Simulation summary

compound & symmetry & case & method & remark & result \\
\hline
Mg3Ni2Sn & Fd-3m & (100) surface & r2SCAN meta-GGA & on the second side of (100), nearest to Ni & H2 dissociation barrier starting from the gas-phase molecule at the r2SCAN level 0.04 eV \\
MgRh2Ge2 & P-3m1 & (11-20) surface & r2SCAN meta-GGA & on (11−20), nearest to Rh & H2 dissociation barrier starting from the gas-phase molecule at the r2SCAN level 0.05 eV \\
Ca4(CN2)N2 & P2/m & (11-2) surface & the study of a molecule's splitting in DFT (r2SCAN, on a path from the gas that only a learned potential relaxed) & on (11−2) & H2 dissociation barrier starting from the gas-phase molecule at the r2SCAN level 0 eV \\
Ag2Nb3AsS6 & Amm2 & (100) surface & r2SCAN meta-GGA & on the Ag2As side of (100), nearest to Ag and As & H2 dissociation barrier starting from the gas-phase molecule at the r2SCAN level 0.99 eV; H2 dissociated-state energy with the fragments next to each other (r2SCAN meta-GGA) 0.45 eV; r2SCAN TS energy for H2 dissociation relative to the gas-phase molecule and clean surface 0.99 eV \\
SrSnO2 & Pmmn & (001) surface & r2SCAN meta-GGA & on (001), next to Sn & H2 dissociation barrier starting from the gas-phase molecule at the r2SCAN level 0.76 eV; H2 dissociated-state energy with the fragments next to each other (r2SCAN meta-GGA) 0.37 eV; r2SCAN TS energy for H2 dissociation relative to the gas-phase molecule and clean surface 0.76 eV \\
Rh4GaGeAs2 & Pm & (011) surface & the study of a molecule's splitting in DFT (r2SCAN, on a path from the gas that only a learned potential relaxed) & on the As side of (011) & H2 dissociation barrier starting from the gas-phase molecule at the r2SCAN level 0 eV \\
PdTiCl6 & I4122 & (112) surface & r2SCAN meta-GGA & on (112), nearest to Pd & H2 dissociation barrier starting from the gas-phase molecule at the r2SCAN level 0.3 eV \\
ZnMoTeO6 & P21212 & (001) surface & r2SCAN meta-GGA & on (001), nearest to Mo and O & H2 dissociation barrier starting from the gas-phase molecule at the r2SCAN level 1.56 eV; H2 dissociated-state energy with the fragments next to each other (r2SCAN meta-GGA) 1.21 eV; r2SCAN TS energy for H2 dissociation relative to the gas-phase molecule and clean surface 1.56 eV \\
La4Cu3Ge2O6 & C2/m & (001) surface & r2SCAN meta-GGA & on the O side of (001), next to La and O & H2 dissociation barrier starting from the gas-phase molecule at the r2SCAN level 0.1 eV; r2SCAN activation energy for dissociation of adsorbed H2 0.19 eV; r2SCAN TS energy for H2 dissociation relative to the gas-phase molecule and clean surface 0.10 eV; H2 dissociated-state energy with the fragments next to each other (r2SCAN meta-GGA) -0.08 eV \\
molybdenum dioxide (MoO2) & I41/a & (101) surface & r2SCAN meta-GGA & on (101), next to Mo and O & H2 dissociation barrier starting from the gas-phase molecule at the r2SCAN level 0.21 eV; r2SCAN activation energy for dissociation of adsorbed H2 0.51 eV; r2SCAN TS energy for H2 dissociation relative to the gas-phase molecule and clean surface 0.21 eV; H2 dissociated-state energy with the fragments next to each other (r2SCAN meta-GGA) -0.29 eV \\
Tb3Pd3Ga8 & Immm & (001) surface & r2SCAN meta-GGA & on (001), with the saddle 0.01 eV below the gas & H2 dissociation barrier starting from the gas-phase molecule at the r2SCAN level 0 eV \\
Ti3NbC4 & Pm-3m & (100) surface & r2SCAN meta-GGA & on the TiC side of (100), next to C and Ti & H2 dissociation barrier starting from the gas-phase molecule at the r2SCAN level 0.56 eV; r2SCAN activation energy for dissociation of adsorbed H2 0.69 eV; r2SCAN TS energy for H2 dissociation relative to the gas-phase molecule and clean surface 0.56 eV; H2 dissociated-state energy with the fragments next to each other (r2SCAN meta-GGA) 0.48 eV \\